First-principles data

zinc titanium oxide (Zn₂Ti₃O₈) [C2/m] | r²SCAN | Ti–O nearest-neighbor distance: 1.90 Å | Zn–O nearest-neighbor distance: 1.95 Å
silver magnesium vanadium chloride (AgMgVCl₆) [P-31c] | r²SCAN+U | V–Cl nearest-neighbor distance: 2.40 Å | Mg–Cl nearest-neighbor distance: 2.50 Å | Ag–Cl nearest-neighbor distance: 2.76 Å
V-Cr-Al compound V₄Cr₃Al [P4/mmm] | r²SCAN | V–Cr nearest-neighbor distance: 2.52 Å | V–Al nearest-neighbor distance: 2.61 Å
rubidium barium ruthenium oxide (Rb₃Ba₂RuO₆) [C2/m] | r²SCAN | Ru–O nearest-neighbor distance: 2.02 Å | Ba–O nearest-neighbor distance: 2.65 Å | Rb–O nearest-neighbor distance: 2.76 Å
potassium holmium thulium selenide (K₃Ho₂TmSe₆) [C2/m] | r²SCAN+rVV10 | Tm–Se nearest-neighbor distance: 2.84 Å | Ho–Se nearest-neighbor distance: 2.86 Å | K–Se nearest-neighbor distance: 3.25 Å
Ba-Au-Zn compound BaAu₂Zn₄ [Pnma] | r²SCAN | Au–Zn nearest-neighbor distance: 2.56 Å | nearest-neighbour Zn–Zn distance: 2.61 Å | Ba–Au nearest-neighbor distance: 3.41 Å
hafnium aluminum nitride (Hf₆Al₂N) [Fm-3m] | r²SCAN | Hf–N nearest-neighbor distance: 2.23 Å | Hf–Al nearest-neighbor distance: 3.09 Å
Ag₄I₂O₄Se [Pna2₁] | r²SCAN | Se–O nearest-neighbor distance: 1.65 Å | Ag–O nearest-neighbor distance: 2.33 Å | Ag–I nearest-neighbor distance: 2.87 Å